First-principles data

With HSE06 on r2SCAN geometries, we obtain for an O atom (bonded to 3 Ga; 2.81 Å from the defect) at interstitial H (charge -1; as H on metal; nearest metals Ga at 1.6 Å, Ga at 1.6 Å, Ga at 2.9 Å, Ga at 3.0 Å and Ga at 3.3 Å) in amorphous Ga-Zn mixed oxide with a molar Ga-to-Zn ratio of 5:1 (remark: such values missed their lab check; a learned potential made the glass; usually not the lowest form at this charge) a C_Q (e²qQ/h) of ¹⁷O of 6.23 MHz.
Calculations on an O atom (bonded to 2 Ga and 1 Zn at 1.84 to 2.00 Å) in amorphous mixed oxide of indium, gallium and zinc in the atomic proportions 3:2:1 (non-defective cell, melt-quench realization 8) with r2SCAN with semicore states (remark: such values missed their lab check; a learned potential made the glass) yield a C_Q (e²qQ/h) of ¹⁷O of 5.73 MHz.
Calculations on an O atom (bonded to 1 Ga and 2 Zn; 3.29 Å from the defect) at interstitial H (charge -1; as a hydroxyl; nearest metals Zn at 2.2 Å, Ga at 2.5 Å, Zn at 2.5 Å, Zn at 2.7 Å and Ga at 3.0 Å) in amorphous Ga-Zn mixed oxide with a molar Ga-to-Zn ratio of 1:1 with LAK on r2SCAN geometries (remark: such values missed their lab check; a learned potential made the glass; metals trap two of the electrons) yield a C_Q (e²qQ/h) of ¹⁷O of 4.96 MHz.
Calculations on an O atom (bonded to 1 In, 2 Ga and 1 Zn at 1.89 to 2.32 Å) in amorphous mixed oxide of indium, gallium and zinc in the atomic proportions 2:1:3 (non-defective cell, melt-quench realization 3) with r2SCAN with semicore states (remark: such values missed their lab check; a learned potential made the glass) yield a C_Q (e²qQ/h) of ¹⁷O of -1.85 MHz.
Calculations on an O atom (bonded to 2 In and 2 Zn at 2.02 to 2.16 Å) in amorphous In-Zn mixed oxide with a molar In-to-Zn ratio of 2:1 (non-defective cell, melt-quench realization 3) with LAK on r2SCAN geometries (remark: such values missed their lab check; a learned potential made the glass; the sign means little, as η is near 1) yield a C_Q (e²qQ/h) of ¹⁷O of 2.65 MHz.
Calculations on an O atom (bonded to 1 In and 2 Ga; 3.13 Å from the defect) at an O vacancy (charge 0; the missing O was bonded to 1 In and 2 Ga; nearest metals In at 1.5 Å, Ga at 1.8 Å, Ga at 2.5 Å, Ga at 3.0 Å and Ga at 3.6 Å) in amorphous In-Ga mixed oxide with a molar In-to-Ga ratio of 1:1 with LAK on r2SCAN geometries (remark: such values missed their lab check; a learned potential made the glass) yield a C_Q (e²qQ/h) of ¹⁷O of 4.08 MHz.
Calculations on an O atom (bonded to 2 In and 2 Ga at 1.91 to 2.48 Å) in amorphous In-Ga mixed oxide with a molar In-to-Ga ratio of 1:2 (non-defective cell, melt-quench realization 7) with r2SCAN with semicore states (remark: such values missed their lab check; a learned potential made the glass) yield a C_Q (e²qQ/h) of ¹⁷O of 3.23 MHz.
Calculations on an O atom (bonded to 3 Ga; 2.43 Å from the defect) at interstitial H (charge -1; as H on metal; nearest metals Ga at 1.7 Å, Ga at 1.8 Å, Ga at 2.7 Å, Ga at 2.9 Å and Zn at 3.2 Å) in amorphous mixed oxide of indium, gallium and zinc in the atomic proportions 1:4:1 with HSE06 on r2SCAN geometries (remark: such values missed their lab check; a learned potential made the glass; usually not the lowest form at this charge) yield a C_Q (e²qQ/h) of ¹⁷O of 5.81 MHz.
With r2SCAN meta-GGA, we obtain for an O atom (bonded to 1 In and 2 Ga; to 2 In and 2 Ga without the defect; 3.75 Å from the defect) at an O vacancy holding one H (charge +1; as H on metal; the missing O was bonded to 1 In and 2 Ga; nearest metals Ga at 1.8 Å, In at 2.3 Å, Ga at 3.0 Å, Ga at 3.6 Å and Ga at 3.7 Å) in amorphous In-Ga mixed oxide with a molar In-to-Ga ratio of 1:5 (remark: such values missed their lab check; a learned potential made the glass; includes a lasting rearrangement of the glass) a C_Q (e²qQ/h) of ¹⁷O of 4.83 MHz and an electric-field-gradient (EFG) asymmetry η of 0.48.
With HSE06 on r2SCAN geometries, we obtain for an O atom (bonded to 1 Ga and 2 Zn; to 1 Ga and 3 Zn without the defect; 2.46 Å from the defect) at an O vacancy (charge 0; the missing O was bonded to 2 In and 2 Zn; nearest metals In at 1.9 Å, In at 1.9 Å, Zn at 2.2 Å, Zn at 2.3 Å and Ga at 3.4 Å) in melt-quenched amorphous InGaZnO$_4$ (quench rate 3 K/ps) (remark: such values missed their lab check; a learned potential made the glass) a C_Q (e²qQ/h) of ¹⁷O of 5.36 MHz.
With r2SCAN with semicore states, we obtain for an O atom (bonded to 2 In, 1 Ga and 1 Zn at 1.97 to 2.21 Å) in amorphous mixed oxide of indium, gallium and zinc in the atomic proportions 2:3:1 (non-defective cell, melt-quench realization 3) (remark: such values missed their lab check; a learned potential made the glass; the sign means little, as η is near 1) a C_Q (e²qQ/h) of ¹⁷O of -1.82 MHz.
With LAK on r2SCAN geometries, we obtain for an O atom (bonded to 3 Ga; 3.58 Å from the defect) at interstitial H (charge +1; as a hydroxyl; nearest metals Ga at 2.4 Å, Zn at 2.5 Å, Zn at 2.6 Å, Ga at 2.8 Å and Ga at 3.1 Å) in amorphous Ga-Zn mixed oxide with a molar Ga-to-Zn ratio of 2:1 (remark: such values missed their lab check; a learned potential made the glass) a C_Q (e²qQ/h) of ¹⁷O of 4.96 MHz.
With r2SCAN meta-GGA, we obtain for an O atom (bonded to 1 In and 2 Ga; 3.05 Å from the defect) at interstitial H (charge -1; as a hydroxyl; nearest metals In at 2.5 Å, In at 2.7 Å, In at 2.7 Å, In at 2.7 Å and In at 2.8 Å) in amorphous In-Ga mixed oxide with a molar In-to-Ga ratio of 2:1 (remark: such values missed their lab check; a learned potential made the glass; metals trap two of the electrons, and in HSE06 such forms are almost never as stable as charge +1; includes a lasting rearrangement of the glass) a C_Q (e²qQ/h) of ¹⁷O of 4.95 MHz and an electric-field-gradient (EFG) asymmetry η of 0.20.
Calculations on an O atom (bonded to 1 In, 1 Ga and 2 Zn; 2.84 Å from the defect) at an O vacancy (charge 0; the missing O was bonded to 1 In, 1 Ga and 2 Zn; nearest metals Zn at 1.6 Å, Zn at 1.7 Å, In at 2.2 Å, Ga at 2.4 Å and Zn at 2.8 Å) in amorphous mixed oxide of indium, gallium and zinc in the atomic proportions 1:3:6 with HSE06 on r2SCAN geometries (remark: such values missed their lab check; a learned potential made the glass; the sign means little, as η is near 1) yield a C_Q (e²qQ/h) of ¹⁷O of 5.16 MHz.
With r2SCAN meta-GGA, we obtain for an O atom (bonded to 4 In; to 3 In and 1 Ga without the defect; 2.52 Å from the defect) at interstitial H (charge -1; as H on metal; nearest metals Ga at 1.6 Å, In at 2.0 Å, In at 3.1 Å, In at 3.3 Å and In at 3.4 Å) in amorphous In-Ga-Zn oxide (In:Ga:Zn = 4:1:1) (remark: such values missed their lab check; a learned potential made the glass; usually not the lowest form at this charge; includes a lasting rearrangement of the glass) a C_Q (e²qQ/h) of ¹⁷O of -1.47 MHz and an electric-field-gradient (EFG) asymmetry η of 0.79.
Calculations on an O atom (bonded to 1 Ga and 3 Zn; 3.26 Å from the defect) at an O vacancy (charge 0; the missing O was bonded to 4 Zn; nearest metals Zn at 1.5 Å, Zn at 1.6 Å, Zn at 1.9 Å, Zn at 2.2 Å and Zn at 3.1 Å) in amorphous Ga-Zn mixed oxide with a molar Ga-to-Zn ratio of 1:2 with HSE06 on r2SCAN geometries (remark: such values missed their lab check; a learned potential made the glass) yield a C_Q (e²qQ/h) of ¹⁷O of 3.36 MHz.
Calculations on an O atom (bonded to 2 Ga and 2 Zn; 3.48 Å from the defect) at an O vacancy (charge +2; the missing O was bonded to 1 Ga and 2 Zn; nearest metals Ga at 1.8 Å, Zn at 2.1 Å, Zn at 2.5 Å, Zn at 3.2 Å and Zn at 3.6 Å) in amorphous Ga-Zn mixed oxide with a molar Ga-to-Zn ratio of 1:5 with LAK on r2SCAN geometries (remark: such values missed their lab check; a learned potential made the glass) yield a C_Q (e²qQ/h) of ¹⁷O of 2.29 MHz.